Within r2SCAN, Dy3Ag4Sn4 in Immm, no. 71 is found to have an absorption of a small sphere in water (400 to 700 nm) of 11 μm²/μm³ and an absorption of a small sphere in water (700 to 1350 nm) of 5.0 μm²/μm³. Li3ScF6 in P-3c1 was studied in r2SCAN, where its electron mass (along c) equals 4.2 m_e. Within r2SCAN, HfNiCuAl in P6_3mc, no. 186 is found to have a mean Bader charge (Hf) of 1.63 e, a mean Bader charge (Ni) of -1.86 e, a mean Bader charge (Cu) of -1.29 e and a mean Bader charge (Al) of 1.52 e. Within r2SCAN+U, CsVF3 in Pm-3m, no. 221 is found to have an electron effective mass of 2.50 m_e. Within r2SCAN+rVV10, FrPdTe in C2/m, no. 12 is found to have a permittivity at 633 nm (ε1) of 4.4 and a permittivity at 633 nm (ε2) of 2.3. Within r2SCAN+rVV10, Sb8Se9S3 in P-1 is found to have an elastic constant (C45) of -0.2 GPa, an elastic constant (C46) of -0.2 GPa and an elastic constant (C56) of -0.7 GPa. Within r2SCAN, TaCrAl in Imma, no. 74 is found to have a theoretical band gap with spin-orbit coupling of 0.00 eV. Within r2SCAN, TmTi2Ga4 in I4/mmm, no. 139 is found to have a quadrupole coupling size (Ga) of 28.0 MHz and a highest NQR line (Ga) of 14.3 MHz. Within r2SCAN+U, CaVF5 in P2_1/c, no. 14 is found to have a bulk modulus of 56 GPa. Within r2SCAN+rVV10, Y6CuTe5 in C2/m, no. 12 is found to have a unscreened plasma energy of free electrons of 2.37 eV, a least unscreened plasma energy over polarisations of 2.24 eV, a lowest plasmon of 15.54 eV, a sunlight absorbed by an opaque piece of 63 %, a daylight through a 10 nm film of 58 % and a width of hyperbolic range of 0.00 eV. PdIrTe4 in P2/m, no. 10 was studied in r2SCAN+rVV10, where its mean Bader charge (Pd) equals -0.18 e, its mean Bader charge (Ir) equals -0.39 e and its mean Bader charge (Te) equals 0.14 e. V2P2O7 in C2/m, no. 12 was studied in r2SCAN+U, where its mean Bader basin volume (V) equals 11.0 Å³, its mean Bader basin volume (P) equals 2.6 Å³ and its mean Bader basin volume (O) equals 13.7 Å³.